Simulation summary

Within r2SCAN+rVV10, Fr2LiYbI6 [Fm-3m] is found to have a bandgap calculated with spin–orbit coupling (SOC) of 0.00 eV.